Computed values

MoV3Se8 (C2/m), -1.6% biaxial strain in the (001) plane; PET-OMat-S (machine-learned potential); ΔE vs. the undeformed cell 4.659 meV atom⁻¹; average in-plane stress (tensile positive) -2.489 GPa
orthorhombic ordered Ge0.375Si0.625 (Amm2), +2% biaxial strain in the (100) plane; SevenNet-0 (machine-learned potential); ΔE vs. the undeformed cell 7.122 meV atom⁻¹; average in-plane stress (tensile positive) 2.583 GPa